Compound	Space group	Case	Functional	Remark	Result	lab value
HfPdSi	Pnma	Sb substituting for Si, 1 in 8	PBEsol	-	computed electronic gap between occupied and empty levels 0.000 eV	-
MgCaZnO<sub>3</sub>	P3m1, no. 156	neutral V<sub>Zn</sub> center, 24-atom cell, from the pure elements	PW91	-	defect formation energy 5.49 eV	-
Ge<sub>3</sub>C(11-20)	R3m, no. 160	3.7 Å film	r2SCAN	-	computed lowest direct band-gap energy E<sub>dir</sub> 0.821 eV	-
CoFe	Imma, no. 74	-	LDA	-	net magnetic moment μ 2.14 Bohr magnetons per atom	CoFe (ordered CsCl type, Pm-3m): saturation moment per atom 2.5 μB (298 K, atomically ordered, approximate value)
BiSbTe<sub>3</sub>	-	Pb<sub>Sb</sub> center in a sheet, under +3% of biaxial strain in its plane, 25% Pb	PBEsol	doubtful: the moment doesn't fit the electron count, so bands are partly filled on this k-mesh	net magnetic moment of the simulation cell (spin only) 0.778 Bohr magnetons; largest on-site spin moment 0.065 Bohr magnetons	-
ordered Mg<sub>0.125</sub>Zn<sub>0.875</sub>O	P3m1, no. 156	F<sub>O</sub> center (site 7 of 8), 1 in 24	PW91	doubtful: it includes the strain energy of another functional's geometry	substitution energy E<sub>sub</sub> 0.19 eV	-
MgCdZnTe<sub>3</sub>(11-20)	P3m1, no. 156	6.8 Å film	PBE	-	mean distance to the closest neighbouring atom 2.715 angstrom; distance between the top and bottom atomic planes of the slab 5.075 angstrom; minimum nearest-neighbour distance 2.617 angstrom	-
In	Im-3m	(001) surface, 5.6 Å film	r2SCAN	-	mean distance to the closest neighbouring atom 3.235 angstrom; distance between the top and bottom atomic planes of the slab 3.681 angstrom; minimum nearest-neighbour distance 3.235 angstrom	-
W2NbMoGe2Si6	Pm	-	PET-MAD-S 1.6 (machine-learned potential)	-	Voigt–Reuss–Hill shear modulus 156.7 GPa; Young's modulus (Voigt–Reuss–Hill average) 363.5 GPa; ω<sub>max</sub>(Γ) of the simulation cell 417.4 cm^-1; ΔE<sub>mix</sub> vs. Pm WMoGeSi<sub>3</sub> and Pm WNbGeSi<sub>3</sub> 5.645 meV atom⁻¹	-
indium(II) sulfide (InS)	P6<sub>3</sub>/mmc, no. 194	free-standing 2D crystal, 4 layers	LDA	-	E<sub>vac</sub> − E<sub>VBM</sub> 6.03 eV	-
Zr<sub>8</sub>S<sub>12</sub>TeSe<sub>3</sub>	-	free-standing 2D crystal	PBEsol	-	mean distance to the closest neighbouring atom 2.565 angstrom; vertical height h between the lowest and highest atoms 3.356 angstrom; lattice constant a 12.69 angstrom; lattice parameter b 14.65 angstrom; average distance between Se and its 3 nearest neighbours 2.681 angstrom; average distance between Te and its 3 nearest neighbours 2.899 angstrom	-
face-centered cubic gold(3 1 1)	-	6.2 Å film	PBE	-	computed bandgap energy 0.00 eV	bulk Au (Fm-3m): band gap 0 eV (a metal, no gap)